1. trinickel aluminide [Pm-3m], random vacancies on the Al sublattice, 12% of Al sites or 2.9 defects per 100 total sites, initial magnetic moments parallel: GGA-PBEsol (remark: any ferromagnetism of this host is weak, and may not be real) Fermi-level DOS per atom 0.86 states/(eV atom)
2. amorphous multicomponent oxide with In, Ga and Zn cations in a mole ratio of 3:2:1, In atom (bonded to 5 O; to 6 O without the defect; 2.94 Å from the defect) at interstitial H (charge -1; as a hydroxyl; nearest metals Ga at 2.3 Å, In at 2.5 Å, Ga at 2.5 Å, In at 2.6 Å and In at 2.9 Å): r²SCAN (remark: not checked against measurements; a learned potential made the glass; metals trap two of the electrons, and in HSE06 such forms are almost never as stable as charge +1; includes a lasting rearrangement of the glass; without the cell's charged background, about 0.2 eV higher per unit of positive charge; with the core hole its sign may differ) initial-state In 1s core-level shift (CLS) from the mean In binding energy in the defect-free film 0.17 eV, initial-state In 1s core-level shift (CLS) from the same atom's binding energy in the pristine structure 0.26 eV
3. cubic Y2O3 [Ia-3], Ca on Y's site next to Hf on Y's site, charge -1, spin 1/2, on the Y site with 6 O at a mean 2.28 Å and the Y site with 6 O at a mean 2.28 Å, about C1 symmetry, nucleus: Y with 6 O at 2.24 to 2.39 Å, 3.8 Å from the atom with the most spin: HSE06 (remark: hardly checked against measurements for such a metal; the orbital term is left out, and may be large; the isotropic part lacks core polarization) ⁸⁹Y principal hyperfine coupling constant (smallest in magnitude) -18.6 MHz, yttrium-89 principal hyperfine coupling of intermediate magnitude -19.6 MHz, ⁸⁹Y hyperfine A-tensor eigenvalue of largest magnitude -27.0 MHz
4. m-zirconium oxide, Ir-on-Zr substitution, charge +2, spin 3/2, about C1 symmetry, nucleus: Ir with 6 O at 1.87 to 2.01 Å, part of the defect and with the most spin: PBEsol on HSE06 geometries (remark: transition-metal guests' couplings missed their lab check; much of the isotropic part may be the PAW potential's error; the PAW potential made test molecules' isotropic parts too large; the orbital term is left out, and may be large; the isotropic part lacks core polarization) Fermi contact hyperfine coupling of ¹⁹³Ir -43.6 MHz
5. Sb on Si's site near the interface of SiO2 on Si3N4, 1.3 Å into the amorphous SiO2 from interface 2, at a site bonded to 1 N + 3 O: HISS (remark: one site in one model; the same calculation in HSE06 missed its lab check) (+1/0) charge transition level above the a-Si3N4 VBM 0.74 eV, (0/-1) charge transition level above the a-Si3N4 VBM 1.51 eV
6. gaseous SiMe(OH), name: hydroxo(methyl)silicon: binary-encounter-Bethe (BEB) theory on G0W0 levels//ωB97X-D3(BJ) (remark: not checked against measurements) total ionization cross section at an incident electron energy of 10 eV 0.305 Å², total ionization cross section at an incident electron energy of 12 eV 0.751 Å², total ionization cross section at an incident electron energy of 15 eV 1.65 Å², total ionization cross section at an incident electron energy of 20 eV 3.66 Å², total ionization cross section at an incident electron energy of 30 eV 6.36 Å², total ionization cross section at an incident electron energy of 50 eV 8.41 Å²
7. beryllium-doped GaP (F-43m) with a dopant concentration of 3.9×10²⁰ atoms/cm³ (1.56% of the gallium replaced), periodic dopants in the neutral charge state, lattice vectors of the r2SCAN-relaxed undoped host: r²SCAN (remark: the same calculation in HSE06 missed its lab check) Δm*_opt/m*_opt due to SOC (undoped host, rigid bands, same p) 7 %
8. dissociative electron attachment to gas-phase La(NCO)3 forming NCO⁻ and La(NCO)2: CCSD(T)//ωB97X-D3(BJ) (remark: not checked against measurements) thermochemical threshold at 0 K 1.67 eV
9. Si (001) (2×1 phase, H-capped elsewhere), band of the Ge-B stretch of BH2 bonded to Ge and Si (mixed with the wag of BH2 bonded to Ge and Si; bend of SiH bonded to B and two Si; the higher in wavenumber of 2 such; one mode per cell) at the reacting site after the step BH3(g) → BH2* + H* (at the two atoms of one dimer (bare Si and bare Ge)), slab model with a cell area of 2.4 nm²: rev-vdW-DF2 (remark: not checked against measurements; other bonds also changed, which the equation doesn't show; the product may have lower forms) IR intensity per cell from the dynamic dipole normal to the surface 0.5 km/mol
10. o-hafnium dioxide [Pca21], vacancy on the O sublattice complexed with a C-on-O substitution, charge +3, spin 1/2, on the O site with 3 Hf at a mean 2.10 Å and the O site with 4 Hf at a mean 2.18 Å, about C1 symmetry, nucleus: Hf with 7 O at 2.03 to 2.26 Å, 4.72 Å from the atom with the most spin: DD-PBE0 on HSE06 geometries (remark: the electron may be partly the host's own) Voronoi atomic spin population ρ 0.005 electrons
11. gaseous MoH6, name: molybdenum hexahydride: binary-encounter-Bethe (BEB) theory on G0W0 levels//ωB97X-D3(BJ) (remark: not checked against measurements) total ionization cross section at an incident electron energy of 12 eV 0.315 Å², total ionization cross section at an incident electron energy of 15 eV 1.89 Å², total ionization cross section at an incident electron energy of 20 eV 4.31 Å², total ionization cross section at an incident electron energy of 30 eV 7.03 Å², total ionization cross section at an incident electron energy of 50 eV 8.70 Å², total ionization cross section at an incident electron energy of 70 eV 8.88 Å²
12. F⁻-induced Sc–O bond scission in the Sc2O3 model cluster ScCl2(H2O)-OSc(OH)2(H2O) in water, 3 additional explicit water molecules, 1 M etchant, alternative to the lowest pathway found, incoming group binds to the metal first: r2SCAN-D4/SMD//B3LYP-D4 (remark: this method missed its lab check; the metal has fewer neighbors than in many solids, so may react far more easily than its film; the metal may hold too few waters; ωB97M-V's barriers on metals are below measured ones; forms with a further bridge, which can be much lower, were left out) ΔG‡ at 25 °C (maximum rise in G from the reactants or any prior minimum) 50.7 kJ mol⁻¹